Ag2Sc2USe6 (C2/m) by r²SCAN+rVV10 => electric field gradient (EFG) V_zz at silver nuclei -6.53 ×10²¹ V/m², asymmetry parameter of the electric field gradient at Ag 0.63, electric field gradient (EFG) V_zz at scandium nuclei 0.70 ×10²¹ V/m², asymmetry parameter of the electric field gradient at Sc 0.12, absolute value of the nuclear quadrupole coupling constant of scandium 3.70 MHz, highest ν_NQR(Sc) 0.792 MHz
YPd6Zn (P4/mmm) by r²SCAN => electric field gradient (EFG) V_zz at yttrium nuclei -0.57 ×10²¹ V/m², asymmetry parameter of the electric field gradient at Y 0.00, electric field gradient (EFG) V_zz at zinc nuclei -0.50 ×10²¹ V/m², asymmetry parameter of the electric field gradient at Zn 0.00, absolute value of the nuclear quadrupole coupling constant of zinc 1.49 MHz, highest ν_NQR(Zn) 0.447 MHz
orthorhombic ScCrTe4 (Imma, orthorhombic) by r²SCAN+rVV10 => electric field gradient (EFG) V_zz at scandium nuclei -1.77 ×10²¹ V/m², asymmetry parameter of the electric field gradient at Sc 0.86, absolute value of the nuclear quadrupole coupling constant of scandium 9.43 MHz, highest ν_NQR(Sc) 1.86 MHz, electric field gradient (EFG) V_zz at chromium nuclei -1.28 ×10²¹ V/m², asymmetry parameter of the electric field gradient at Cr 0.57
Ca2Pd4Ge3Bi (P-4m2) by r²SCAN => electric field gradient (EFG) V_zz at calcium nuclei 0.77 ×10²¹ V/m², asymmetry parameter of the electric field gradient at Ca 0.35, absolute value of the nuclear quadrupole coupling constant of calcium 0.759 MHz, highest ν_NQR(Ca) 0.161 MHz, electric field gradient (EFG) V_zz at bismuth nuclei -41.6 ×10²¹ V/m², asymmetry parameter of the electric field gradient at Bi 0.00
SrTeO3 (P21/c) by r²SCAN => electric field gradient (EFG) V_zz at strontium nuclei -5.28 ×10²¹ V/m², asymmetry parameter of the electric field gradient at Sr 0.22, absolute value of the nuclear quadrupole coupling constant of strontium 38.9 MHz, highest ν_NQR(Sr) 6.46 MHz, electric field gradient (EFG) V_zz at tellurium nuclei -44.3 ×10²¹ V/m², asymmetry parameter of the electric field gradient at Te 0.10
TaV6Mo2 (C2/m) by r²SCAN => electric field gradient (EFG) V_zz at tantalum nuclei -7.39 ×10²¹ V/m², asymmetry parameter of the electric field gradient at Ta 0.04, absolute value of the nuclear quadrupole coupling constant of tantalum 567 MHz, highest ν_NQR(Ta) 121 MHz, electric field gradient (EFG) V_zz at molybdenum nuclei -2.31 ×10²¹ V/m², asymmetry parameter of the electric field gradient at Mo 0.88
InSn5Se6 (C2/m) by r²SCAN+rVV10 => electric field gradient (EFG) V_zz at indium nuclei -0.72 ×10²¹ V/m², asymmetry parameter of the electric field gradient at In 0.13, absolute value of the nuclear quadrupole coupling constant of indium 13.5 MHz, highest ν_NQR(In) 2.24 MHz
monoclinic Ba2TeS4 (P21/m, monoclinic) by r²SCAN+rVV10 => electric field gradient (EFG) V_zz at tellurium nuclei -32.7 ×10²¹ V/m², asymmetry parameter of the electric field gradient at Te 0.20
monoclinic CaAu6In5 (C2/m, monoclinic) by r²SCAN => electric field gradient (EFG) V_zz at calcium nuclei 1.72 ×10²¹ V/m², asymmetry parameter of the electric field gradient at Ca 0.66, absolute value of the nuclear quadrupole coupling constant of calcium 1.69 MHz, highest ν_NQR(Ca) 0.346 MHz
orthorhombic Sr2Pd6BiP (Pmmn, orthorhombic) by r²SCAN => electric field gradient (EFG) V_zz at strontium nuclei 1.22 ×10²¹ V/m², asymmetry parameter of the electric field gradient at Sr 0.06, absolute value of the nuclear quadrupole coupling constant of strontium 9.03 MHz, highest ν_NQR(Sr) 1.50 MHz, electric field gradient (EFG) V_zz at bismuth nuclei 31.5 ×10²¹ V/m², asymmetry parameter of the electric field gradient at Bi 0.87
trigonal NiV2Se4 (P-3m1, trigonal) by r²SCAN+rVV10 => electric field gradient (EFG) V_zz at nickel nuclei 1.65 ×10²¹ V/m², asymmetry parameter of the electric field gradient at Ni 0.00, absolute value of the nuclear quadrupole coupling constant of nickel 6.45 MHz, highest ν_NQR(Ni) 3.22 MHz, electric field gradient (EFG) V_zz at vanadium nuclei 4.54 ×10²¹ V/m², asymmetry parameter of the electric field gradient at V 0.00
Na2BaGeTe4 (I-42m) by r²SCAN+rVV10 => electric field gradient (EFG) V_zz at sodium nuclei -0.64 ×10²¹ V/m², asymmetry parameter of the electric field gradient at Na 0.31, absolute value of the nuclear quadrupole coupling constant of sodium 1.62 MHz, highest ν_NQR(Na) 0.824 MHz, electric field gradient (EFG) V_zz at barium nuclei -5.51 ×10²¹ V/m², asymmetry parameter of the electric field gradient at Ba 0.00
CsPb2MnBr8 (P-1) by r²SCAN+U+rVV10 => electric field gradient (EFG) V_zz at manganese nuclei 0.95 ×10²¹ V/m², asymmetry parameter of the electric field gradient at Mn 0.60, absolute value of the nuclear quadrupole coupling constant of manganese 7.59 MHz, highest ν_NQR(Mn) 2.15 MHz
Ba2AgGa3Al4 (P-4m2) by r²SCAN => electric field gradient (EFG) V_zz at barium nuclei -3.89 ×10²¹ V/m², asymmetry parameter of the electric field gradient at Ba 0.76, absolute value of the nuclear quadrupole coupling constant of barium 22.2 MHz, highest ν_NQR(Ba) 12.1 MHz, electric field gradient (EFG) V_zz at silver nuclei -5.09 ×10²¹ V/m², asymmetry parameter of the electric field gradient at Ag 0.00
ScAg6Zn5 (Cmmm) by r²SCAN => electric field gradient (EFG) V_zz at scandium nuclei 0.68 ×10²¹ V/m², asymmetry parameter of the electric field gradient at Sc 0.96, absolute value of the nuclear quadrupole coupling constant of scandium 3.62 MHz, highest ν_NQR(Sc) 0.698 MHz
orthorhombic Ba6Au2S (Pnnm, orthorhombic) by r²SCAN => electric field gradient (EFG) V_zz at sulfur nuclei -0.17 ×10²¹ V/m², asymmetry parameter of the electric field gradient at S 0.18, absolute value of the nuclear quadrupole coupling constant of sulfur 0.292 MHz, highest ν_NQR(S) 0.147 MHz
tetragonal TbBi2O4Cl (P4/mmm, tetragonal) by r²SCAN => electric field gradient (EFG) V_zz at bismuth nuclei -25.2 ×10²¹ V/m², asymmetry parameter of the electric field gradient at Bi 0.00, absolute value of the nuclear quadrupole coupling constant of bismuth 257 MHz, highest ν_NQR(Bi) 42.8 MHz, electric field gradient (EFG) V_zz at oxygen nuclei 6.68 ×10²¹ V/m², asymmetry parameter of the electric field gradient at O 0.94
hexagonal Mg2RhGa (P63/mmc, hexagonal) by r²SCAN => electric field gradient (EFG) V_zz at gallium nuclei 13.8 ×10²¹ V/m², asymmetry parameter of the electric field gradient at Ga 0.00, absolute value of the nuclear quadrupole coupling constant of gallium 57.1 MHz, highest ν_NQR(Ga) 28.6 MHz
orthorhombic Pr3Ag4Sn4 (Immm, orthorhombic) by r²SCAN => electric field gradient (EFG) V_zz at silver nuclei -3.07 ×10²¹ V/m², asymmetry parameter of the electric field gradient at Ag 0.39
tetragonal Sr2AuZn4Ga3 (P-4m2, tetragonal) by r²SCAN => electric field gradient (EFG) V_zz at strontium nuclei 1.35 ×10²¹ V/m², asymmetry parameter of the electric field gradient at Sr 0.07, absolute value of the nuclear quadrupole coupling constant of strontium 9.96 MHz, highest ν_NQR(Sr) 1.66 MHz
TaVMo6 (P4/mmm) by r²SCAN => electric field gradient (EFG) V_zz at tantalum nuclei 0.46 ×10²¹ V/m², asymmetry parameter of the electric field gradient at Ta 0.00, absolute value of the nuclear quadrupole coupling constant of tantalum 35.0 MHz, highest ν_NQR(Ta) 7.50 MHz, electric field gradient (EFG) V_zz at vanadium nuclei -0.15 ×10²¹ V/m², asymmetry parameter of the electric field gradient at V 0.00
tetragonal Hf2Cu2Zn (P4/mbm, tetragonal) by r²SCAN => electric field gradient (EFG) V_zz at hafnium nuclei -17.8 ×10²¹ V/m², asymmetry parameter of the electric field gradient at Hf 0.83, absolute value of the nuclear quadrupole coupling constant of hafnium 1447 MHz, highest ν_NQR(Hf) 287 MHz, electric field gradient (EFG) V_zz at copper nuclei -2.19 ×10²¹ V/m², asymmetry parameter of the electric field gradient at Cu 0.23
tetragonal Co2NiInN (P4/mmm, tetragonal) by r²SCAN => electric field gradient (EFG) V_zz at cobalt nuclei 1.70 ×10²¹ V/m², asymmetry parameter of the electric field gradient at Co 0.79, absolute value of the nuclear quadrupole coupling constant of cobalt 17.2 MHz, highest ν_NQR(Co) 3.45 MHz, electric field gradient (EFG) V_zz at nickel nuclei 3.75 ×10²¹ V/m², asymmetry parameter of the electric field gradient at Ni 0.00
monoclinic K3NiPd3O8 (C2/m, monoclinic) by r²SCAN+U => electric field gradient (EFG) V_zz at nickel nuclei 3.53 ×10²¹ V/m², asymmetry parameter of the electric field gradient at Ni 0.24, absolute value of the nuclear quadrupole coupling constant of nickel 13.8 MHz, highest ν_NQR(Ni) 6.97 MHz